{"formula": "CaCN2(11-20)/CaMg2N2(0001) interface", "xc": "r²SCAN+rVV10 with HSE06 band edges", "valence band step from the substrate to the film [eV]": -1.60, "conduction band step from the substrate to the film [eV]": -0.0517}
{"formula": "film of Dy(10-10) on Ba2ZrS4(001)", "xc": "r²SCAN+rVV10", "remark": "this method failed a lab check: work of separation", "ideal work of separation [J m-2]": 1.32}
{"formula": "GeF2(100)/tetragonal ZrO2(001) interface", "xc": "r²SCAN+rVV10 with HSE06 band edges", "valence band step from the substrate to the film [eV]": 2.30, "conduction band step from the substrate to the film [eV]": 1.75}
{"formula": "Fm-3m CaO(100) on Fd-3m Si(111), fit 2", "xc": "r²SCAN+rVV10 with HSE06 band edges", "valence band step from the substrate to the film [eV]": -4.15, "conduction band step from the substrate to the film [eV]": 0.0461}
{"formula": "film of TaN(10-10) [P-6m2] on FeAl6(001)", "xc": "r²SCAN+rVV10", "ideal work of separation [J m-2]": 1.99, "minimum interfacial distance [Å]": 1.81, "work function difference (film minus the substrate) [eV]": 0.949}
{"formula": "2L-ZrNI", "xc": "r²SCAN+rVV10", "W_sep [J m-2]": 0.246, "interlayer shear force constant per unit area [GPa/nm]": 14.1, "interlayer gap measured between outermost atom centers [Å]": 3.17}
{"formula": "cubic Si1 V1", "sg": "#198", "xc": "r2SCAN", "magnetic moment per atom [μB/atom]": 0.0}
{"formula": "film of K3As(0001) on rhombohedral Al2O3(0001)", "xc": "r²SCAN+rVV10", "ideal work of separation [J m-2]": 1.17, "minimum interfacial distance [Å]": 2.45, "dipole-induced potential shift at the interface [eV]": -1.33}
{"formula": "film of Mo(110) on Sb2Te(0001), lattice match 2", "xc": "r²SCAN+rVV10", "ideal work of separation [J m-2]": 1.79, "minimum interfacial distance [Å]": 2.68, "work function difference (film minus the substrate) [eV]": 0.363}
{"formula": "Fdd2 PdF4(010) on P63mc ZnO(10-10)", "xc": "r²SCAN+rVV10", "ideal work of separation [J m-2]": 1.37, "minimum interfacial distance [Å]": 1.95, "dipole-induced potential shift at the interface [eV]": 4.28}
{"formula": "vertical Mo0.25W0.75Se2/ZrS2 heterostructure of monolayers", "xc": "HSE06 with r²SCAN's spin-orbit shift", "computed band gap Eg of the bottom layer [eV]": 1.98, "computed band gap Eg of the top layer [eV]": 1.74}
{"formula": "Ibam Ba2ZnBi2(011) on R3m Sb2TeSe2(0001), fit 2", "xc": "r²SCAN+rVV10", "ideal work of separation [J m-2]": 0.408, "minimum interfacial distance [Å]": 3.19}
{"formula": "Rh(111) coating on ZrO2(−111) (baddeleyite structure)", "xc": "r²SCAN+rVV10", "interfacial separation [Å]": 1.59}
{"formula": "film of CuAl2(101) on Ba5Sb4(001)", "xc": "r²SCAN+rVV10", "minimum interfacial distance [Å]": 2.57, "dipole-induced potential shift at the interface [eV]": 2.52}
{"formula": "vertical CF/HfNI heterostructure of monolayers", "xc": "HSE06 with r²SCAN's spin-orbit shift", "computed band gap Eg of the bottom layer [eV]": 1.37, "computed band gap Eg of the top layer [eV]": 4.91}
{"formula": "film of CdSnP2(110) on InP(110)", "xc": "r²SCAN+rVV10", "ideal work of separation [J m-2]": 1.63, "minimum interfacial distance [Å]": 2.52, "dipole-induced potential shift at the interface [eV]": 0.0419}
{"formula": "film of Al(110) on Ba2MgWO6(110), lattice match 3", "xc": "r²SCAN+rVV10", "remark": "this method failed a lab check: work of separation", "ideal work of separation [J m-2]": 1.68}
{"formula": "AlP(110)/tetragonal PbTiO3(100) interface", "xc": "r²SCAN+rVV10 with HSE06 band edges", "valence band step from the substrate to the film [eV]": 1.25, "conduction band step from the substrate to the film [eV]": 0.657}
{"formula": "ZnSiAs2(100)/BaI2(100) interface", "xc": "r²SCAN+rVV10 with HSE06 band edges", "valence band step from the substrate to the film [eV]": 1.94, "conduction band step from the substrate to the film [eV]": -0.262}
{"formula": "film of PtCoO2(0001) on Li3As(0001)", "xc": "r²SCAN+rVV10", "remark": "this method failed a lab check: work of separation", "ideal work of separation [J m-2]": 2.60}
{"formula": "RbLaNb2O7", "sg": "P4/mmm", "xc": "an optimally tuned hybrid (PBE-based)", "tuned short-range Fock exchange fraction α [%]": 21.6, "WF spread Ω for the orbital used to tune the hybrid [Å²]": 1.46}
{"formula": "Fm-3m LuN(100) on P63/mmc Al5C3N(0001)", "xc": "r²SCAN+rVV10", "ideal work of separation [J m-2]": 1.15, "minimum interfacial distance [Å]": 2.11, "dipole-induced potential shift at the interface [eV]": -0.679}
{"formula": "film of Lu2WO6(100) on TiO2(112) [I41/amd]", "xc": "r²SCAN+rVV10", "ideal work of separation [J m-2]": 1.41, "minimum interfacial distance [Å]": 1.95, "dipole-induced potential shift at the interface [eV]": -1.53}
{"formula": "SrF2(111)/RbErS2(0001) interface", "xc": "r²SCAN+rVV10 with HSE06 band edges", "remark": "4f levels left out", "valence band step from the substrate to the film [eV]": -7.24, "conduction band step from the substrate to the film [eV]": -1.33}
{"formula": "film of Mg2Sn(111) on As2Se3(010)", "xc": "r²SCAN+rVV10", "ideal work of separation [J m-2]": 0.595, "minimum interfacial distance [Å]": 2.67, "dipole-induced potential shift at the interface [eV]": -0.638}
{"formula": "Nb3Pt on a-ZrO2", "xc": "r²SCAN with HSE06 band edges", "remark": "a learned potential made the glass; doubtful", "p-type Schottky barrier height [eV]": 3.87}
{"formula": "I4/mmm Ba2ZnN2(001) on F-43m InP(100)", "xc": "r²SCAN+rVV10 with HSE06 band edges", "valence band step from the substrate to the film [eV]": 0.554, "conduction band step from the substrate to the film [eV]": 0.356}
{"formula": "monolayer HfSe2 on Ru(10-11)", "xc": "r²SCAN+rVV10 with HSE06 band edges", "remark": "the sheet didn't stay whole; this method failed a lab check: a barrier's change between two contacts, against spectra", "n-type Schottky barrier height [eV]": 0.613, "p-type Schottky barrier height [eV]": 0.523}
{"formula": "film of MgPd(111) on LaNi2(111)", "xc": "r²SCAN+rVV10", "ideal work of separation [J m-2]": 2.42, "minimum interfacial distance [Å]": 2.59, "work function difference (film minus the substrate) [eV]": 1.73}
{"formula": "Zr/CdTe(001) metal-semiconductor junction", "xc": "r²SCAN with HSE06 band edges", "remark": "this method failed a lab check: a barrier's change between two contacts on one III–V crystal; this method failed a lab check: a barrier's change between two nitrides or other such compounds on Si or Ge", "n-type Schottky barrier height [eV]": 0.454, "p-type Schottky barrier height [eV]": 0.789}
{"formula": "film of SiC(110) [F-43m] on CuInS2(110)", "xc": "r²SCAN+rVV10", "ideal work of separation [J m-2]": 1.62, "minimum interfacial distance [Å]": 1.90, "dipole-induced potential shift at the interface [eV]": -0.234}
{"formula": "vertical Mo0.25W0.75Te2/PtSeS heterostructure of monolayers", "xc": "r²SCAN+rVV10", "interlayer adhesion energy [meV/Å²]": 16.1, "interlayer spacing [Å]": 3.57, "interface dipole (ID) [eV]": -0.229}